crystal  symmetry  system  expt.  functional  remark  result
Hf3 S3 Se2 Te1  -  neutral antisite tellurium on the sulfur sublattice in a sheet, 36-atom host supercell  -  PBEsol  -  electron affinity (EA) 5.0 eV
tetragonal BiOBr  P4/nmm, no. 129  -  band gap = 2.64 eV (matlockite, indirect)  evGW0@PBEsol  -  calculated E_gap 3.3 eV
O3 Sn1 Sr1  Imma, no. 74  iron substitutional on tin, 1-in-6 replacement  -  r2SCAN  -  lattice constant a 5.661 Å; unit-cell edge length b 8.036 Å; unit-cell parameter c 5.708 Å; average bond length at the dopant site (6 nearest neighbors) 1.965 Å; ΔV_atom/V_atom -2.106 %
Al1 As2 In6 Sb5  Cm, no. 8  neutral antisite indium on the antimony sublattice (site 1 of 5), pure-element reservoirs, 42-atom supercell  -  r2SCAN+D3(BJ)  doubtful: it includes the strain energy of another functional's geometry  formation energy E_f 1.6 eV
Zr6RuIn  R-3  -  -  HSE06  -  D(E) averaged from about 0.2 eV below to about 0.2 eV above E_F 0.821 states/eV per atom
alpha-MgCl2  R-3m  sheet, 1 layer  -  HLE16  -  electron affinity (EA) 2.5 eV
Ge1 Ru2 Si1  Fm-3m, no. 225  iron substitutional on ruthenium, 1-in-16 replacement  -  TM  -  D(E) averaged from about 0.4 eV below to about 0.4 eV above E_F 0.201 states/eV per atom
Ca1 Cl2 Cs2 I2  I4/mmm, no. 139  (100) face, t_film = 13.5 Å  -  r2SCAN+D4  -  ionization potential (IP) 5.5 eV